KLaSSe in R3m by r2SCAN => bulk elastic modulus 38 GPa
triclinic S4SnTe in No. 2 by TASK => calculated smallest direct gap 1.438 eV
tetragonal AuTa in No. 123 by PBEsol => bulk elastic modulus 218 GPa
Mg2Pd5Ag3Au2 in Cm by TM => density of electronic states g(E) within roughly 0.4 eV on either side of the Fermi level 0.369 states/eV per atom